Ti5Hf3C4 (No. 160) by r2SCAN -> ΔHf -0.73 eV/atom
PtRhFe5Mn (No. 99) by r2SCAN -> max. atomic moment 3.96 μ_B, magnetization 2.20 T, magnitude of the spin polarisation of the Fermi-level density of states 36 %, ferromagnetic stabilization energy relative to the lowest competing magnetic order 15 meV per magnetic atom
ScSi on BAs(110) by r2SCAN with HSE06 band edges (remark: this method failed a lab check: a barrier's change between two contacts on one III–V crystal; this method failed a lab check: a barrier's change between two nitrides or other such compounds on Si or Ge) -> ΦBn 1.49 eV, ΦBp 0.266 eV
Fm-3m Li2S(110) on I4mm BaSrTi2O6(100) [perovskite (110)] by r2SCAN+rVV10 -> ideal work of separation (W_sep) 1.21 J/m^2, smallest cross-interface atomic separation 1.98 Å, interface dipole potential step ΔV 0.951 eV
Cmcm InBr(010) on top of P4/nmm BaHBr(001) by r2SCAN+rVV10 with HSE06 band edges -> valence band lineup (InBr measured from BaHBr) 1.53 eV, conduction band lineup (InBr measured from BaHBr) -1.24 eV
film of Fm-3m LaS(100) on P-62m TaN(10-10), fit 3 by r2SCAN+rVV10 -> smallest cross-interface atomic separation 2.33 Å
P6_3/mmc BN(0001) on top of I4/mmm Ca2ZnN2(110) by r2SCAN+rVV10 with HSE06 band edges -> valence band lineup (BN measured from Ca2ZnN2) -1.52 eV, conduction band lineup (BN measured from Ca2ZnN2) 2.40 eV
2D heterostructure HfSe2/MoSe2 by r2SCAN+rVV10 with HSE06 band edges (remark: this method failed a lab check: barrier for holes) -> valence band lineup (MoSe2 measured from HfSe2) 0.244 eV